DFT-r2SCAN gives the (021) surface of Ba3Mg2In3 [Cmcm] a surface energy of 0.54 J m-2.